We ran LDA on Y2TiAl9 (P-3m1) and found that its formation energy is -0.43 eV per atom.
We ran PET-MAD-S 1.6 (machine-learned potential) on Ti2WNbC4 (P4mm) and found that its cell volume per atom is 10.5 Å³/atom.
We ran HSE06 on MnCo3Ga4 (P4/mmm) (remark: doubtful) and found that its formation energy is -0.15 eV per atom.
When Mo3S3SeTe2 (Cm) is calculated with PBEsol, the harmonic mean of the directional hole effective masses is 0.969 m_e.
We ran PBEsol on BaSrAsI (R3m) (+0.8% biaxial strain in the (11-20) plane) and found that its cell volume per atom is 37.9 Å³/atom.
When α′-Ag3In (Pm-3m) (+2.25% shear strain between [001] and [110]) is calculated with r2SCAN, the avg. NN distance r_NN is 2.938 Å, the shortest bond length from In to its first coordination sphere is 2.938 Å and the d_max from In to its first coordination shell is 2.985 Å.
We ran LDA on Cs2PoBr6 (Fm-3m) and found that its theoretical band gap is 2.38 eV.
We ran PET-OMat-S (machine-learned potential) on Sc2AgGa3 (Pmm2) and found that its cell volume per atom is 18.4 Å³/atom.
When Rh2Cu3 (I4/mmm) (at 8 GPa) is calculated with r2SCAN+D3(BJ)-ATM, the density of electronic states g(E) within roughly 0.2 eV on either side of the Fermi level is 0.849 states/eV per atom, the spin polarisation in the vicinity of the Fermi level is -42.07 % and the largest single-site spin moment (m_max) is 0.711 μ_B.
We ran GFN1-xTB (tight binding) on Pb3SnSe4 (R-3m) and found that its lowest zone-center optical phonon frequency (negative if imaginary) is 28.51 1/cm.
We ran r2SCAN on CoNiCuSn2 (P3m1) (lattice fixed to that of CoNiCuAl2) and found that its theoretical band gap is 0.00 eV.
When CsPbBiBr6 (P312) is calculated with r2SCAN+D3(BJ), the theoretical band gap is 3.45 eV.
We ran DD-PBE0 on RbYTe2 (P6_3/mmc) and found that its theoretical smallest direct gap is 3.004 eV.
When ordered Ba0.5Sr0.5Zn2O3 (C2/m) is calculated with rigid-ion Morse (force field), the isotropic shear modulus μ (Hill approximation) is 55.88 GPa, the E_VRH is 145.3 GPa, the maximum phonon frequency at Γ (simulation cell) is 693.0 1/cm, the mixing enthalpy with respect to Immm SrZn2O3 and Immm BaZn2O3 is 10.97 meV/atom, the Poisson's ratio from the Hill-averaged bulk and shear moduli is 0.300 and the longitudinal sound speed in the polycrystalline material is 5.519 km s⁻¹.
When RbKMgGeO4 (I-4) is calculated with LDA, the bulk modulus K is 63 GPa.
We ran SevenNet-l3i5 (machine-learned potential) on BaZrAs2O8 (P-3m1) and found that its C44 is 33.75 GPa, its Poisson's ratio from the Hill-averaged bulk and shear moduli is 0.281, its longitudinal sound speed in the polycrystalline material is 4.829 km s⁻¹, its transverse sound velocity v_t of the polycrystalline aggregate is 2.666 km s⁻¹ and its Debye temperature from elastic constants is 342.6 K.
We ran HSE06 on LiScCu4 (F-43m) and found that its lowest zone-center optical phonon frequency (negative if imaginary) is 99.78 1/cm.
When BaCu2Al3 (P6/mmm) is calculated with PET-OMAD-S (machine-learned potential), the C44 is 53.76 GPa, the Poisson's ratio from the Hill-averaged bulk and shear moduli is 0.261, the longitudinal sound speed in the polycrystalline material is 4.998 km s⁻¹, the transverse sound velocity v_t of the polycrystalline aggregate is 2.843 km s⁻¹ and the Debye temperature from elastic constants is 354.2 K.
When TaNbCo2Ge2 (P-4m2) is calculated with PBEsol, the maximum phonon frequency at Γ (simulation cell) is 316.7 1/cm and the mixing enthalpy with respect to F-43m NbCoGe and F-43m TaCoGe is -0.408 meV/atom.
We ran HSE06 on TlInZnSiTe4 (I222) (uniaxial strain ∥ [100]: +1.5%, transverse dimensions constant) and found that its theoretical smallest direct gap is 0.664 eV, its energy relative to the unstrained structure is 1.301 meV/atom and its uniaxial stress σ (positive in tension) is 0.885 GPa.
We ran PBEsol on ZnAl2TiO6 (R3) and found that its harmonic mean of the directional hole effective masses is 1.554 m_e, its isotropic shear modulus μ (Hill approximation) is 99.27 GPa, its E_VRH is 257.9 GPa, its C11 is 393.9 GPa, its C12 is 178.8 GPa and its C13 is 117.1 GPa.
When ordered Ba0.8Ca0.2Te (R-3m) is calculated with HSE06, the theoretical smallest direct gap is 2.779 eV.
When CaMg2Sb2 (C2/m) is calculated with LDA (remark: doubtful), the effective mass of electrons is 0.29 m_e.
When LaSc5O9 (Cm) (-1.6% axial strain in the [010] direction) is calculated with r2SCAN, the d_max from La to its first coordination shell is 2.579 Å and the ⟨ε_⊥⟩ is 0.454 %.